DFT results

When Ba4AsTe2Br (space group I4/mmm) is calculated with r2SCAN, the theoretical smallest direct gap is 1.143 eV.